First-principles data

## Sc at the Σ = 17 (410)[001] symmetric tilt boundary in face-centered cubic Cu, 1.26 solute atoms/nm²
RPBE results
remark: the same calculation in r2SCAN missed its lab check
energy change on moving the solute from its most stable bulk Cu site to the most stable segregation site (negative if bound): -1.27 eV

## rutile SnO2 (110), bare to start, with adsorbed H at 3.1 per nm², 1.29 nm² supercell
r2SCAN+rVV10 results
remark: a rebuilt layer, which a real surface needn't reach; electrons probably enter the slab's conduction band, so it's sensitive to the cell and method; sensitive to the slab's thickness
mean net atomic charge (Bader) of added H with 1 O neighbors: 0.60 e
average H-O distance for added H with 1 bonded O neighbors: 0.968 Å

## interstitial O near the Al2O3/GaN(0001) interface, 3.8 Å into the amorphous Al2O3 from interface 1, the Ga face, (0001), of GaN against Al2O3, bonded to 2 Al + 1 Ga at charge 0, bonded to 2 Al + 1 Ga at charge -2
HSE results
remark: one site in one model; a metastable level; includes a wider rearrangement of the stack; the defect moves or rebonds away from this site; this method missed its lab check
-1/-2 CTL relative to the GaN VBM: 0.57 eV
trap level (-1/-2) below EC of GaN: 2.64 eV
(-1/-2) charge transition level above the a-Al2O3 VBM: 1.11 eV
trap level (-1/-2) below EC of a-Al2O3: 4.32 eV

## reaction SiH2Cl2* → SiH2Cl* + Cl* on Si-terminated MnP-type RhSi(011) (axes b < a < c) precovered with 4.4 CH2CHCH2 per nm², supercell area of 1.58 nm²
r2SCAN+rVV10//rev-vdW-DF2 results
remark: the same calculation in rev-vdW-DF2 missed its lab check on clean surfaces' barriers; the layer rearranges into a higher form than its reference, and a lower one may exist; the barrier may be too high, as the path starts above the reactants' lowest state
Ea,rev (from separately adsorbed products): 2.70 eV

## Ge vacancy near the relaxed Si0.25Ge0.75(001)/SiO2 interface, Si0.25Ge0.75 side of interface 2, d = 4.7 Å, NN = 3 Ge + 1 Si
HSE results
remark: one site in one model; the carrier is trapped on other atoms nearby; this method missed its lab check
isotropic HFCC (73Ge) of the atom with the largest spin population, charge state +1: -127.2 MHz

## hafnon (hafnium silicate), vanadium at the Hf position, spin-3/2 center with charge -2 and roughly C_2v symmetry
PBEsol on HSE06 geometries results
integrated spin density summed over all Hf sites: 0.05 electrons
integrated spin density summed over all O sites: 0.28 electrons
integrated spin density summed over all Si sites: 0.03 electrons
integrated spin density summed over all V sites: 2.64 electrons

## normal spinel magnesium aluminate, Li at the Al position
DD-RSH-CAM results
highest stable charge q: 2 e
lowest stable net charge: -2 e

## beta-gallium oxide in No. 12, Cl at the O position next to Be at the Ga position, lowest-energy structure taken separately for each charge
DD-r2SCAN results
remark: the spin is unsure; not checked against measurements
relaxation volume in charge state +2 with the Fermi level at the valence band maximum: 3.0 Å3
Ω_rel for q = +2 with EF at the conduction-band minimum: 17.4 Å3
rate of change of the formation energy with equibiaxial tensile strain in (001), charge +2, Fermi level at the top of the valence band: 106 meV/%
formation energy change per unit tensile strain under [100] uniaxial stress, q = +2, EF at the valence band maximum: 91 meV/%

## In on Al's site near the interface of Al2O3 on As-terminated In0.5Ga0.5As(001), 0.4 Å deep in a-Al2O3 from interface 1 (top As-terminated (001) surface of In0.5Ga0.5As), 4-fold O-coordinated site
HSE results
remark: one site in one model
net spin moment of the cell at charge -2: 0.00 μB
nearest-neighbor distance of the In atom, to O, charge state -2: 2.187 Å
partial charge of the indium atom from intrinsic atomic orbitals, charge state -2: 0.48 e

## step Si2H6* + F* → SiH3SiH2* + HF* on Mo(110) with a preadsorbed F coverage of 7.1 nm⁻², supercell area of 1.12 nm²
rev-vdW-DF2 results
remark: this method missed its lab check on clean surfaces' barriers; the layer rearranges into a higher form than its reference, and a lower one may exist; an adsorbate has partly split; an adsorbed state may be short-lived; it may split as it lands; the barrier may be far too high, as the path may not begin at the reactant's lowest pose
activation barrier with respect to the separately adsorbed reactants: 2.63 eV

## (001) surface of monoclinic HfO2, hydroxylated with 7.6 bridging OH per nm², reaction O-H* + SiH(NMe2)3 → O-SiH(NMe2)2* + HNMe2 (first ligand exchange), cell area 1.06 nm²
r2SCAN+rVV10 results
TS bond length of the new H-N bond: 1.55 Å
TS bond length of the new Si-O bond: 2.21 Å
TS bond length of the scissile O-H bond: 1.04 Å
TS bond length of the scissile Si-N bond: 1.78 Å

## near-interface Si vacancy in a pseudomorphic Si0.75Ge0.25/Si(001) heterostructure, 3.4 Å from interface 1 on the Si0.75Ge0.25 side
TASK results
remark: one site in one model; shallow levels aren't counted; a nearby site is lower; a lower state of another sort isn't counted
equilibrium charge state with EF = E_VBM of Si0.75Ge0.25: 0.00 e
q (EF at Si0.75Ge0.25 CBM): -2 e

## aqueous [Mn(C2H5O7P2)(OH)(H2O)3]⁻, octahedral, quintet, ligand bound by 2 phosphoryl O, protonated at alcohol O and phosphoryl O; ligand, in any protonation state: 1-hydroxyethane-1,1-diphosphonate
ωB97M-V/SMD//B3LYP-D4 with 12 explicit outer waters results
total intrinsic atomic orbital (IAO) charge on the outer waters: -0.16 e

## divanadium nitride (V2N) in No. 162, B interstitial defect, most stable site, B next to 6 V and 1 N, host N displaced off the lattice sites, B taken from α-rhombohedral B
r²SCAN results
remark: not checked against measurements; the lowest interstitial has a host atom off its site, which may take a high barrier to reach; in the undisturbed crystal it would dissolve less, bind to vacancies more strongly and perhaps move faster
E_sol (no ZPE): 0.63 eV

## Si(111), with one OH on each top Si atom, ordered monolayer of the silanetriol C12H28O3Si (O-H* + R-Si(OH)3 → O-Si(OH)2R* + H2O, R = dodecyl)
rev-vdW-DF2 results
remark: not checked against measurements; the silanes aren't cross-linked; a small difference, which magnifies errors
reaction energy per additional molecule as coverage goes from 3.13 to 3.91 nm⁻² (negative if favourable): -1.3 eV

## tetragonal germanium dioxide, Mo at the Ge position, charge +1, spin 1/2, about D2h symmetry, nucleus: O with 3 Ge at 1.88 to 1.92 Å, 3.45 Å from the atom with the most spin, mean of 4 alike
r2SCAN on HSE06 geometries results
¹⁷O CQ: 7.95 MHz
spin-up minus spin-down electron count in the atom's Voronoi cell: 0.006 electrons

## bare β-Si3N4(10-10), C atom (in C6H6N; bonded to N and 2 C) of reacted aniline (split into C6H6N (on Si) and H (on N)), coverage 0.76 per nm²
HSE06 ΔSCF on r2SCAN+rVV10 geometries results
remark: not checked against measurements; other products may be lower; less sure, as electrons probably drifted into a level that the hole pulls down
C 1s core-electron binding energy shift (ΔCEBE) relative to C bonded to N and 2 C in an isolated aniline molecule: 1.14 eV

## gaseous SF5Br, name: bromopentafluorosulfur
G0W0@ωB97X-D3(BJ)//ωB97X-D3(BJ) results
EB of occupied level 1 (numbered from the HOMO, degenerate levels grouped): 11.9 eV
EB of occupied level 2 (numbered from the HOMO, degenerate levels grouped): 13.9 eV
EB of occupied level 3 (numbered from the HOMO, degenerate levels grouped): 15.5 eV
EB of occupied level 4 (numbered from the HOMO, degenerate levels grouped): 16.0 eV
EB of occupied level 5 (numbered from the HOMO, degenerate levels grouped): 16.7 eV
EB of occupied level 6 (numbered from the HOMO, degenerate levels grouped): 17.2 eV

## zirconium silicate (ZrSiO4) in No. 141, Pt at the Si position
DD-RSH-CAM results
highest stable charge q: 2 e
lowest stable net charge: -4 e

## amorphous InZnO_x (In/Zn = 1/5), Zn atom (bonded to 4 O at 1.91 to 2.08 Å), melt-quench model no. 3, without defects
r²SCAN results
remark: such values missed their lab check; a learned potential made the glass; the sign means little, as η is near 1
⁶⁷Zn quadrupole coupling C_Q (eQV_zz/h): 14.7 MHz
quadrupolar asymmetry parameter ηQ: 0.90

## reaction AlH(CH3)2* → AlH(CH3)* + CH3* on Al-terminated γ-TiAl(110) precovered with 8.8 Cl per nm², supercell area of 1.37 nm²
r2SCAN+rVV10//rev-vdW-DF2 results
remark: the same calculation in rev-vdW-DF2 missed its lab check on clean surfaces' barriers; the layer has a lower arrangement that the search missed; the surface itself rearranges; counts from the reactant's rearranged layer; the top may be too high, as its layer is in a higher form than the reactant's; the search may have missed a lower arrangement of the layer; may include a further rebuilding of the surface; the layer is metastable; the slab's lower magnetic state isn't used
transition-state energy relative to the gas-phase reactant: -1.24 eV

## La substituting for Ru in amorphous Ru46W28N26, averaged over the different sites
RPBE on r2SCAN geometries results
remark: not checked against measurements; a learned potential made the glass; only 2 sites gave a value
E_f of the substitutional defect relative to bulk La and bulk Ru: 0.15 eV

## amorphous 3:1:2 indium-gallium-zinc oxide, Zn atom (with a share of the trapped electrons; neighbours O at 1.92, 2.08 and 2.21 Å; nearest metal Ga at 2.47 Å; 2.64 Å from the defect) at interstitial H (charge -1; as a hydroxyl; nearest metals Ga at 2.3 Å, Zn at 2.6 Å, In at 2.7 Å, Ga at 2.8 Å and In at 2.8 Å)
LAK ΔSCF on r2SCAN geometries results
remark: not checked against measurements; a learned potential made the glass; it may ionize in a larger cell; metals trap two of the electrons, and in HSE06 such forms are almost never as stable as charge +1; without the cell's charged background, about 0.2 eV higher per unit of positive charge
Zn 2p core-level binding energy shift relative to the Zn average in the defect-free film: -0.26 eV

## wurtzite AlN in P63mc, Ga on Al's site next to a vacancy of N, net spin 0 μB at charge -1 and 1 μB at charge -2, in a metastable form at charge -1
HSE results
mass-weighted lattice relaxation ΔQ between the -1 and -2 charge states: 2.58 amu^½ Å
largest atomic displacement between the -1 and -2 charge states: 0.22 Å

## indium gallium zinc oxide (ZnInGaO4) in No. 160, Br at the O position, RTA at 300 K, ordered model, O site with 1 Ga and 3 Zn neighbors, q = +1, defect density 1e20 cm⁻³, without phonon-carrier scattering
PBEsol (partly with r2SCAN force constants) + T-matrix and Boltzmann transport results
remark: the same calculation in r2SCAN missed its lab check on dopants that give free carriers; the defect's scattering is probably a little low; the real, disordered material conducts heat much less well
50% accumulation frequency of the lattice thermal conductivity: 1.3 THz
cutoff phonon mean free path for 50% accumulation of κ_lat: 220 nm

## SiO2 on fully strained Si0.5Ge0.5(001) (a∥ = a_Si), Si dangling bond (backed by two Si and one Ge, a model of the Pb1 centre) near the interface, 1.0 Å into the Si0.5Ge0.5 from interface 1, total charge -1, reaction: Si-H → bare Si + H in a nearby bond
r²SCAN results
remark: one path at one site in one model; the bonds that change differ from those named; the same calculation in HSE06 missed its lab check
activation energy for the reverse reaction, Ea,r: 0.30 eV

## one Br atom on free-standing graphene with a divacancy whose 4 rim atoms are replaced by N and O in turn
rev-vdW-DF2 on r2SCAN+rVV10 geometries results
remark: r2SCAN+rVV10 missed the one such barrier measured; bonds of the sheet break open; the atom probably desorbs more easily than it passes; partly strain, at r2SCAN+rVV10's lattice constant
barrier height for translocation through the sheet starting from where it lands: 2.97 eV

## purple plague (AuAl2) in No. 225, vacancy-assisted Os migration, Al-site substitutional–vacancy pair, vacancy also on the Al site
r²SCAN results
remark: not checked against measurements; activation energies built on it missed their lab check
migration barrier in all three dimensions: 2.79 eV
energy of the highest solute–vacancy exchange transition state above the lowest-energy solute–vacancy pair: 2.79 eV

## boundary diffusion of interstitial F along the [001]-axis Σ5 (310) symmetric tilt grain boundary in CsCl-type RuAl
GGA-PBEsol results
remark: not checked against measurements
energy of the defect at the boundary minus that of the same defect in bulk RuAl: -2.71 eV

## gaseous Sn(dmae)2, name: bis(2-dimethylaminoethoxo)tin
ωB97M-V//ωB97X-D3(BJ) results
Sn 5s AO contribution to the ionized MO (vertical ionization): 27 %
Sn 5p AO contribution to the ionized MO (vertical ionization): 25 %
O 2p AO contribution to the ionized MO (vertical ionization): 19 %
N 2p AO contribution to the ionized MO (vertical ionization): 14 %
C 2p AO contribution to the ionized MO (vertical ionization): 5 %
H 1s AO contribution to the ionized MO (vertical ionization): 5 %

## one Ru adatom on free-standing monolayer 1H-MoS2 with three vacant S columns around one ring
r2SCAN+rVV10 results
remark: not checked against measurements; assumes that the spin changes freely; leaving the opening costs more
activation energy for penetration of the sheet from its lowest-energy site: 1.18 eV

## bare NiSi(010), in the setting Pnma, whose b is the shortest axis, O atom (bonded to C and Si; one of 2 alike) of intact adsorbed Si(OEt)4, coverage 0.44 per nm²
RPBE ΔSCF on r2SCAN+rVV10 geometries results
remark: its lab check passed, but had no case like this; the thin slab distorts; the surface is metastable, as it has a lower form
O 1s binding energy (referenced to the Fermi level, calibrated to one measured line): 533.72 eV